Computed values

formula & system & functional & remark & result \\
\hline
amorphous mixed oxide of indium, gallium and zinc in the atomic proportions 5:1:3 & random atom, defects: none & r²SCAN ΔSCF & not checked against measurements; a learned potential made the glass & O 1s BE shift vs. the defect-free film's O mean (highest of 48 sites) 0.82 eV; 1σ of the O 1s CLS (N = 48 sites) 0.35 eV; O 1s core-level binding energy shift relative to the O average in the defect-free film, averaged over the 6 sites bonded to 2 In and 1 Ga 0.13 eV; O 1s core-level binding energy shift relative to the O average in the defect-free film, averaged over the 5 sites bonded to 2 In and 1 Zn -0.50 eV; O 1s core-level binding energy shift relative to the O average in the defect-free film, averaged over the 10 sites bonded to 2 In and 2 Zn 0.03 eV \\
amorphous In-Ga-Zn oxide (In:Ga:Zn = 1:4:1) & O atom (neighbours Ga at 1.85 Å (which has 4 O), Ga at 1.88 Å (4 O), Ga at 1.89 Å (5 O); 3.83 Å from the defect) at an O vacancy (charge +2; the missing O was bonded to 1 In and 2 Ga; nearest metals Ga at 2.1 Å, In at 2.1 Å, Ga at 2.6 Å, Ga at 3.0 Å and In at 3.5 Å) & r²SCAN ΔSCF & not checked against measurements; a learned potential made the glass; without the cell's charged background, about 0.2 eV higher per unit of positive charge & O 1s core-level binding energy shift relative to the O average in the defect-free film 0.63 eV \\
bare Al(111) surface & O atom (bonded to 3 Al of the surface) of reacted N2O (split into N2 (with no bond to the surface) and O (on Al)), 0.91 nm⁻² coverage & RPBE ΔSCF on r²SCAN+rVV10 geometries & not checked against measurements; other products may be lower & ΔBE(O 1s) vs. O bonded to N in N2O(g) (adsorbate-free surface work function Φ added) -6.83 eV \\
amorphous In-Ga-Zn oxide (In:Ga:Zn = 5:1:6) & O atom (neighbours Ga at 1.88 Å (which has 4 O), Ga at 1.88 Å (4 O), In at 2.37 Å (5 O), In at 2.48 Å (6 O); 2.46 Å from the defect) at interstitial H (charge -1; as H on metal; nearest metals In at 1.8 Å, Ga at 2.2 Å, Zn at 2.6 Å, Zn at 2.7 Å and Ga at 2.9 Å) & r²SCAN ΔSCF & not checked against measurements; a learned potential made the glass; usually not the lowest form at this charge; without the cell's charged background, about 0.2 eV higher per unit of positive charge & O 1s core-level binding energy shift relative to the O average in the defect-free film 0.66 eV \\
amorphous Al2O3 on amorphous InGaZn4O7 & O atom (bonded to 1 H at 0.96 Å and 3 In at 2.20 to 2.40 Å; bonded to the added H; 2.5 Å into the amorphous InGaZn4O7 from the interface) at interstitial H (charge +1; 2.1 Å into the amorphous InGaZn4O7 from the interface) in a stack & PBEsol ΔSCF on HSE06 geometries & atoms' shifts narrowly missed their lab check; one small model of the interface & O 1s binding energy shift relative to the average inside the defect-free amorphous InGaZn4O7 1.92 eV; O 1s ΔBE (initial-state part, ref. mean BE inside a-InGaZn4O7 without the defect) 1.21 eV; final-state relaxation component of the oxygen 1s photoemission shift from the average line inside the amorphous InGaZn4O7 before the defect is introduced 0.71 eV \\
bare W(110) surface & O atom (in C11H10Co2O5; bonded to C, and to W of the surface; one of 2 alike) of the adsorbed product of the step CCTBA → CO* + C11H10Co2O5* (CCTBA dissociates at its Co-C bond), 0.88 nm⁻² coverage & RPBE ΔSCF on r²SCAN+rVV10 geometries & not checked against measurements; the product may have lower forms & ΔE_B(O 1s) + Φ(adsorbate-free surface), relative to gaseous Co2(CO)6(HC≡CtBu), O bonded to C -3.81 eV \\
amorphous In-Ga-Zn oxide (In:Ga:Zn = 1:2:1) & O atom (neighbours Zn at 1.95 Å (which has 4 O), Ga at 1.95 Å (5 O), Ga at 2.02 Å (5 O), Zn at 2.03 Å (4 O)), defect-free, quenched sample 8 & r²SCAN ΔSCF & not checked against measurements; a learned potential made the glass & O 1s core-level binding energy shift relative to the O average in the defect-free film 0.74 eV \\
hydroxylated hexagonal La2O3(0001), with 10.0 OH per nm² & surface O atom (bonded to H and 2 La; donating an H bond to S; 0.1 Å below the adsorbate-free surface's top heavy atom; one of 2 alike) beside reacted H2S (split into SH (on La) and H (on O)), coverage 0.83 per nm² & r²SCAN ΔSCF on r²SCAN+rVV10 geometries & its lab check passed, but had no case like this; one of several forms of this termination; the surface is metastable, as it has a lower form; the substrate's O line converged slowly; other products may be lower; a little less sure, as it converged slowly & ΔE_B(O 1s) relative to the substrate line 1.51 eV; final-state component of the O 1s CLS (referenced to the substrate line) 1.12 eV \\